HSE12s run on B6Ba in Pm-3m, (311)-oriented surface, 5.1 Å thick film finished: calculated smallest direct gap = 0.402 eV
GGA-PBEsol run on HfPtRuSi2 in I-4m2, (100)-oriented surface, 3.9 Å thick film finished: surface energy = 2.0 J/m²
r²SCAN run on L12 AgPt3, Zr-for-Ag substitution, 1 out of 8 finished: substitution energy = -4.7 eV
r2SCAN+SOC run on Al2Ca3Ga4 in C2/m, (010)-oriented surface, 6.6 Å thick film (remark: doubtful: it includes the strain energy of another functional's geometry) finished: surface energy = 1.0 J/m²
GGA-PBEsol run on Ag2Al5Cu5 in P3m1, Au-for-Ag substitution (next to 9 Ag and 3 Cu), 1 out of 8 finished: density of states within about 0.4 eV of the Fermi level = 0.321 states/eV per atom
HSE run on C2SiZr4 in Cmcm, B-for-C substitution, 1 out of 8 finished: density of states within about 0.4 eV of the Fermi level = 0.383 states/eV per atom
AM05 run on SeSr2Te5 in Cmm2 finished: volume = 32 Å³ per atom
rev-vdW-DF2 run on Ga3La2Rh4Zn in P-4m2, neutral missing Ga atom (4-fold site), vs. pure elements, 30 atoms/cell (remark: doubtful: it includes the strain energy of another functional's geometry) finished: formation energy = 1.9 eV
DFT-LDA run on Y3BiO4Se2 in Amm2 (remark: doubtful: it includes the strain energy of another functional's geometry) finished: formation energy = -2.8 eV per atom
MACE-MPA-0+D3(BJ) (machine-learned potential) run on As2BIn3Sb2 in Cm finished: elastic Debye temperature = 201.1 K
r²SCAN run on AuGaTiZn in Pmmm, Ag-for-Zn substitution, 1 out of 8 finished: lattice constant a = 3.904 Å, lattice constant b = 3.925 Å, lattice constant c = 4.112 Å, mean distance from the doped site to its 12 nearest neighbours = 2.846 Å, change in volume per atom = 0.822 %
HSE run on Cu2Ni7 in P-31m, (11-20)-oriented surface, 4.3 Å thick film (remark: doubtful: the cells may be in different spin or electronic states, so their differences needn't come from the stated change) finished: density of states within about 0.2 eV of the Fermi level = 0.229 states/eV per atom, spin polarisation near the Fermi level = 19.25 %, largest spin moment on one atom = 0.983 μB